With DFT-HSE06, we obtain for a (010)-oriented BaO3Pd surface in C2/m (5.6 Å thick film) a theoretical smallest valence-to-conduction band gap at the same k-point of 3.365 eV.